| Crystal | Case | Theory | Remark | Result |
|---|---|---|---|---|
| amorphous phase of InGaZnO4 (270 K/ps quench) | O atom (neighbours Ga at 1.86 Å (which has 4 O), Zn at 2.01 Å (4 O), Zn at 2.06 Å (4 O), In at 2.43 Å (4 O); 5.17 Å from the defect) at an O vacancy holding one H (charge 0; as H on metal; the missing O was bonded to 2 In and 2 Zn; nearest metals Zn at 1.7 Å, Zn at 1.8 Å, Ga at 2.7 Å, In at 2.7 Å and Ga at 3.3 Å) | r2SCAN | a learned potential made the glass; it may ionize in a larger cell; this form is never the stable one in HSE06 | s-orbital spin population in the atom's PAW sphere 0.010 electrons; atomic p spin population (PAW sphere) 0.056 electrons |
| a-GaZnO (Ga:Zn = 1:2) | Ga atom (neighbours O at 1.80, 1.83, 1.88 and 1.93 Å; nearest metal Zn at 2.85 Å; 6.35 Å from the defect) at an O vacancy holding one H (charge 0; as H on metal; the missing O was bonded to 1 Ga and 3 Zn; nearest metals Ga at 1.7 Å, Zn at 2.0 Å, Zn at 2.8 Å, Zn at 3.1 Å and Ga at 3.5 Å) | LAK on r2SCAN geometries | a learned potential made the glass; the structure isn't a minimum in HSE06; it may ionize in a larger cell; this form is never the stable one in HSE06 | s-orbital spin population in the atom's PAW sphere 0.003 electrons; atomic p spin population (PAW sphere) 0.000 electrons; d-projected spin population within the atomic PAW sphere 0.001 electrons |
| amorphous In-Ga-Zn-O (In:Ga:Zn = 4:2:3) | In atom (neighbours O at 2.00, 2.05, 2.07 and 2.08 Å; nearest metal Ga at 3.17 Å; 2.9 Å from the defect) at an O vacancy holding one H (charge 0; as H on metal; the missing O was bonded to 2 In and 1 Zn; nearest metals Zn at 1.9 Å, In at 1.9 Å, In at 2.9 Å, In at 2.9 Å and Ga at 3.2 Å) | LAK on r2SCAN geometries | a learned potential made the glass; this form is never the stable one in HSE06 | s-orbital spin population in the atom's PAW sphere -0.001 electrons; atomic p spin population (PAW sphere) -0.002 electrons; d-projected spin population within the atomic PAW sphere 0.000 electrons |
| amorphous In-Ga-Zn oxide (In:Ga:Zn = 5:1:6) | Zn atom (neighbours O at 1.88, 1.94 and 1.96 Å; nearest metal Zn at 2.86 Å; 1.74 Å from the defect) at an O vacancy with one H 4.0 Å away (charge 0; as H on metal; the missing O was bonded to 4 Zn; the metals nearest to the vacant site are Zn at 1.7 Å, Zn at 1.9 Å, Zn at 2.0 Å, In at 2.5 Å and Zn at 3.2 Å) | HSE06 on r2SCAN geometries | a learned potential made the glass; it may ionize in a larger cell; this form is never the stable one in HSE06 | s-orbital spin population in the atom's PAW sphere 0.032 electrons; atomic p spin population (PAW sphere) 0.037 electrons; d-projected spin population within the atomic PAW sphere 0.010 electrons |
| a-InZnO (In:Zn = 1:2) | O atom (neighbours Zn at 1.96 Å (which has 4 O), Zn at 1.98 Å (4 O), Zn at 2.01 Å (5 O), In at 2.12 Å (4 O); 3.17 Å from the defect) at an O vacancy with one H 2.0 Å away (charge 0; as H on metal; the missing O was bonded to 2 In and 2 Zn; the metals nearest to the vacant site are Zn at 1.9 Å, In at 2.0 Å, In at 2.2 Å, Zn at 3.0 Å and Zn at 3.3 Å) | HSE06 on r2SCAN geometries | a learned potential made the glass; it may ionize in a larger cell; this form is never the stable one in HSE06 | s-orbital spin population in the atom's PAW sphere 0.005 electrons; atomic p spin population (PAW sphere) 0.048 electrons |
| amorphous In-Ga-Zn-O (In:Ga:Zn = 1:1:2) | Zn atom (neighbours O at 1.87, 1.99, 2.02 and 2.03 Å; nearest metal Zn at 2.95 Å; 4.84 Å from the defect) at an O vacancy with one H 3.1 Å away (charge 0; as H on metal; the missing O was bonded to 2 Ga and 1 Zn; the metals nearest to the vacant site are In at 1.9 Å, Zn at 2.2 Å, Ga at 2.7 Å, In at 3.0 Å and Ga at 3.1 Å) | HSE06 on r2SCAN geometries | a learned potential made the glass; it may ionize in a larger cell; this form is never the stable one in HSE06 | s-orbital spin population in the atom's PAW sphere 0.004 electrons; atomic p spin population (PAW sphere) 0.004 electrons; d-projected spin population within the atomic PAW sphere 0.002 electrons |
| a-InZnO (In:Zn = 5:1) | In atom (neighbours O at 2.10, 2.12, 2.13, 2.14 and 2.37 Å; nearest metal In at 3.11 Å; 2.0 Å from the defect) with the most spin in its sphere at an O vacancy with one H 3.6 Å away (charge 0; as H on metal; the missing O was bonded to 4 In; the metals nearest to the vacant site are In at 2.0 Å, In at 2.2 Å, In at 2.4 Å, In at 2.5 Å and In at 3.5 Å) | LAK on r2SCAN geometries | a learned potential made the glass; it may ionize in a larger cell; this form is never the stable one in HSE06 | s-orbital spin population in the atom's PAW sphere 0.049 electrons; atomic p spin population (PAW sphere) 0.044 electrons; d-projected spin population within the atomic PAW sphere 0.010 electrons |
| amorphous Ga-Zn oxide (Ga:Zn = 1:1) | O atom (neighbours Ga at 1.92 Å (which has 4 O), Ga at 1.92 Å (4 O), Zn at 2.14 Å (4 O), Zn at 2.15 Å (5 O); 5.27 Å from the defect) at an O vacancy holding one H (charge 0; as H on metal; the missing O was bonded to 2 Ga and 1 Zn; nearest metals Ga at 1.9 Å, Ga at 2.0 Å, Zn at 3.4 Å, Ga at 3.7 Å and Ga at 3.7 Å) | r2SCAN | a learned potential made the glass; this form is never the stable one in HSE06 | s-orbital spin population in the atom's PAW sphere 0.009 electrons; atomic p spin population (PAW sphere) 0.039 electrons |
| amorphous In-Ga-Zn-O (In:Ga:Zn = 2:1:3) | Zn atom (neighbours O at 1.95 and 2.05 Å; nearest metal Zn at 2.89 Å; 1.87 Å from the defect) with the most spin in its sphere at an O vacancy holding one H (charge 0; as H on metal; the missing O was bonded to 1 In and 2 Zn; nearest metals Zn at 1.9 Å, In at 2.2 Å, Zn at 2.2 Å, In at 2.8 Å and Zn at 3.1 Å) | r2SCAN | a learned potential made the glass; it may ionize in a larger cell; this form is never the stable one in HSE06 | s-orbital spin population in the atom's PAW sphere 0.163 electrons; atomic p spin population (PAW sphere) 0.063 electrons; d-projected spin population within the atomic PAW sphere -0.006 electrons |
| a-InZnO (In:Zn = 1:5) | Zn atom (neighbours O at 1.95, 1.97, 2.06 and 2.16 Å; nearest metal Zn at 2.55 Å; 3.5 Å from the defect) at an O vacancy holding one H (charge 0; as H on metal; the missing O was bonded to 1 In and 3 Zn; nearest metals Zn at 1.7 Å, Zn at 2.0 Å, Zn at 2.2 Å, In at 2.7 Å and Zn at 3.2 Å) | LAK on r2SCAN geometries | a learned potential made the glass | s-orbital spin population in the atom's PAW sphere 0.004 electrons; atomic p spin population (PAW sphere) 0.010 electrons; d-projected spin population within the atomic PAW sphere 0.017 electrons |
| a-InGaO (In:Ga = 1:2) | In atom (neighbours O at 2.09, 2.14, 2.14, 2.17 and 2.26 Å; nearest metal Ga at 3.07 Å; 6.3 Å from the defect) at an O vacancy holding one H (charge 0; as H on metal; the missing O was bonded to 2 In and 2 Ga; nearest metals Ga at 1.8 Å, In at 2.0 Å, In at 2.3 Å, Ga at 2.5 Å and Ga at 3.7 Å) | HSE06 on r2SCAN geometries | a learned potential made the glass; it may ionize in a larger cell; this form is never the stable one in HSE06 | s-orbital spin population in the atom's PAW sphere 0.001 electrons; atomic p spin population (PAW sphere) 0.000 electrons; d-projected spin population within the atomic PAW sphere 0.000 electrons |
| amorphous In-Ga-Zn oxide (In:Ga:Zn = 1:3:6) | Zn atom (neighbours O at 1.93, 2.07 and 2.17 Å; H at 1.59 Å; nearest metal Ga at 2.72 Å; 1.59 Å from the defect) at an O vacancy with one H 2.3 Å away (charge 0; as H on metal; the missing O was bonded to 1 Ga and 2 Zn; the metals nearest to the vacant site are Ga at 1.7 Å, Zn at 1.8 Å, Zn at 2.2 Å, Zn at 2.6 Å and Ga at 3.2 Å) | r2SCAN | a learned potential made the glass; this form is never the stable one in HSE06 | s-orbital spin population in the atom's PAW sphere -0.006 electrons; atomic p spin population (PAW sphere) 0.017 electrons; d-projected spin population within the atomic PAW sphere 0.030 electrons |
| a-InZnO (In:Zn = 1:1) | In atom (neighbours O at 2.07, 2.15, 2.22 and 2.23 Å; nearest metal Zn at 3.12 Å; 2.8 Å from the defect) with the most spin in its sphere at an O vacancy holding one H (charge 0; as H on metal; the missing O was bonded to 3 In; nearest metals In at 2.0 Å, In at 2.3 Å, Zn at 2.8 Å, In at 2.8 Å and Zn at 3.2 Å) | r2SCAN | a learned potential made the glass; it may ionize in a larger cell; this form is never the stable one in HSE06 | s-orbital spin population in the atom's PAW sphere 0.092 electrons; atomic p spin population (PAW sphere) 0.056 electrons; d-projected spin population within the atomic PAW sphere 0.012 electrons |
| amorphous In-Ga-Zn oxide (In:Ga:Zn = 1:2:1) | Ga atom (neighbours O at 1.85, 1.88 and 1.93 Å; nearest metal Ga at 3.09 Å; 1.75 Å from the defect) with the most spin in its sphere at an O vacancy holding one H (charge 0; as H on metal; the missing O was bonded to 1 In, 2 Ga and 1 Zn; nearest metals Ga at 1.8 Å, In at 1.9 Å, Zn at 2.6 Å, Ga at 2.6 Å and In at 3.6 Å) | r2SCAN | a learned potential made the glass; this form is never the stable one in HSE06 | s-orbital spin population in the atom's PAW sphere 0.088 electrons; atomic p spin population (PAW sphere) 0.089 electrons; d-projected spin population within the atomic PAW sphere 0.006 electrons |
| a-GaZnO (Ga:Zn = 5:1) | O atom (neighbours Ga at 1.82 Å (which has 3 O), Ga at 1.82 Å (4 O), Zn at 2.17 Å (4 O); 2.9 Å from the defect) at an O vacancy with one H 2.3 Å away (charge 0; as H on metal; the missing O was bonded to 3 Ga; the metals nearest to the vacant site are Ga at 1.8 Å, Ga at 2.0 Å, Ga at 2.2 Å, Ga at 3.1 Å and Zn at 3.4 Å) | LAK on r2SCAN geometries | a learned potential made the glass; this form is never the stable one in HSE06 | s-orbital spin population in the atom's PAW sphere 0.004 electrons; atomic p spin population (PAW sphere) 0.061 electrons |
| amorphous In-Ga-Zn-O (In:Ga:Zn = 3:1:1) | O atom (neighbours In at 2.14 Å (which has 4 O), In at 2.21 Å (3 O), In at 2.23 Å (5 O), In at 2.28 Å (6 O); 3.11 Å from the defect) at an O vacancy with one H 2.2 Å away (charge 0; as H on metal; the missing O was bonded to 2 In and 1 Ga; the metals nearest to the vacant site are In at 1.7 Å, Ga at 1.9 Å, In at 2.9 Å, Zn at 3.2 Å and In at 3.4 Å) | LAK on r2SCAN geometries | a learned potential made the glass; it may ionize in a larger cell; this form is never the stable one in HSE06 | s-orbital spin population in the atom's PAW sphere 0.004 electrons; atomic p spin population (PAW sphere) 0.024 electrons |
| amorphous In-Ga-Zn oxide (In:Ga:Zn = 1:1:4) | H atom (neighbours Zn at 1.64 Å (which has 3 O), In at 2.13 Å (6 O); nearest O at 2.60 and 2.65 Å) at an O vacancy with one H 2.3 Å away (charge 0; as H on metal; the missing O was bonded to 1 In and 3 Zn; the metals nearest to the vacant site are Zn at 1.7 Å, Zn at 1.8 Å, Zn at 1.8 Å, In at 2.3 Å and Ga at 3.6 Å) | HSE06 on r2SCAN geometries | a learned potential made the glass; it may ionize in a larger cell; this form is never the stable one in HSE06 | s-orbital spin population in the atom's PAW sphere 0.035 electrons |
| a-InGaO (In:Ga = 2:1) | O atom (neighbours Ga at 1.87 Å (which has 3 O), In at 2.14 Å (5 O), In at 2.25 Å (5 O), In at 2.33 Å (6 O); 2.59 Å from the defect) at an O vacancy (charge +1; the missing O was bonded to 2 In and 1 Ga; nearest metals Ga at 1.8 Å, In at 2.1 Å, In at 2.3 Å, In at 3.2 Å and Ga at 3.3 Å) | LAK on r2SCAN geometries | a learned potential made the glass; the structure isn't a minimum in HSE06; it may ionize in a larger cell; this form is never the stable one in HSE06 | s-orbital spin population in the atom's PAW sphere 0.007 electrons; atomic p spin population (PAW sphere) 0.052 electrons |
| amorphous In-Zn oxide (In:Zn = 1:3) | In atom (neighbours O at 2.10, 2.19, 2.20, 2.21 and 2.37 Å; nearest metal Zn at 3.02 Å; 2.1 Å from the defect) at an O vacancy holding one H (charge 0; as H on metal; the missing O was bonded to 1 In and 3 Zn; nearest metals Zn at 1.6 Å, In at 2.1 Å, Zn at 2.1 Å, Zn at 2.1 Å and Zn at 3.1 Å) | r2SCAN | a learned potential made the glass; it may ionize in a larger cell; this form is never the stable one in HSE06 | s-orbital spin population in the atom's PAW sphere 0.029 electrons; atomic p spin population (PAW sphere) 0.021 electrons; d-projected spin population within the atomic PAW sphere 0.005 electrons |
| amorphous In-Ga-Zn-O (In:Ga:Zn = 5:1:3) | In atom (neighbours O at 2.11, 2.12, 2.13, 2.14 and 2.21 Å; nearest metal In at 3.09 Å; 5.58 Å from the defect) at an O vacancy holding one H (charge 0; as H on metal; the missing O was bonded to 1 Ga and 2 Zn; nearest metals Zn at 1.6 Å, Zn at 2.0 Å, Ga at 2.3 Å, In at 3.1 Å and Ga at 3.4 Å) | HSE06 on r2SCAN geometries | a learned potential made the glass; it may ionize in a larger cell; this form is never the stable one in HSE06 | s-orbital spin population in the atom's PAW sphere 0.014 electrons; atomic p spin population (PAW sphere) 0.015 electrons; d-projected spin population within the atomic PAW sphere 0.010 electrons |
| amorphous In-Ga-Zn oxide (In:Ga:Zn = 1:4:1) | Ga atom (neighbours O at 1.85, 1.88 and 1.89 Å; H at 1.60 Å; nearest metal In at 3.04 Å; 1.6 Å from the defect) at an O vacancy holding one H (charge 0; as H on metal; the missing O was bonded to 2 Ga and 1 Zn; nearest metals Ga at 1.8 Å, Ga at 1.9 Å, Zn at 2.1 Å, Zn at 3.5 Å and In at 3.7 Å) | r2SCAN | a learned potential made the glass; it may ionize in a larger cell; this form is never the stable one in HSE06 | s-orbital spin population in the atom's PAW sphere 0.063 electrons; atomic p spin population (PAW sphere) 0.048 electrons; d-projected spin population within the atomic PAW sphere 0.001 electrons |
| Ga2O3 in the amorphous phase | Ga atom (neighbours O at 1.82, 1.84, 1.85 and 1.91 Å; nearest metal Ga at 2.89 Å; 3.97 Å from the defect) at an O vacancy holding one H (charge 0; as H on metal; the missing O was bonded to 3 Ga; nearest metals Ga at 1.8 Å, Ga at 2.3 Å, Ga at 2.8 Å, Ga at 3.1 Å and Ga at 3.6 Å) | LAK on r2SCAN geometries | a learned potential made the glass; this form is never the stable one in HSE06 | s-orbital spin population in the atom's PAW sphere 0.012 electrons; atomic p spin population (PAW sphere) 0.011 electrons; d-projected spin population within the atomic PAW sphere 0.001 electrons |
| amorphous In-Ga-Zn oxide (In:Ga:Zn = 3:2:1) | O atom (neighbours Ga at 1.85 Å (which has 4 O), In at 2.07 Å (4 O), In at 2.22 Å (5 O); 2.97 Å from the defect) at an O vacancy holding one H (charge 0; as H on metal; the missing O was bonded to 4 In; nearest metals In at 2.1 Å, In at 2.1 Å, In at 2.1 Å, In at 2.6 Å and In at 2.9 Å) | LAK on r2SCAN geometries | a learned potential made the glass; it may ionize in a larger cell; this form is never the stable one in HSE06 | s-orbital spin population in the atom's PAW sphere 0.002 electrons; atomic p spin population (PAW sphere) 0.049 electrons |
| amorphous In-Ga-Zn oxide (In:Ga:Zn = 2:3:1) | Zn atom (neighbours O at 1.97, 2.01, 2.02 and 2.24 Å; nearest metal Ga at 2.97 Å; 2.05 Å from the defect) at an O vacancy holding one H (charge 0; as H on metal; the missing O was bonded to 1 In, 2 Ga and 1 Zn; nearest metals Ga at 1.9 Å, Zn at 2.1 Å, Ga at 2.5 Å, In at 2.7 Å and Ga at 3.3 Å) | LAK on r2SCAN geometries | a learned potential made the glass; it may ionize in a larger cell; this form is never the stable one in HSE06 | s-orbital spin population in the atom's PAW sphere 0.034 electrons; atomic p spin population (PAW sphere) 0.025 electrons; d-projected spin population within the atomic PAW sphere 0.006 electrons |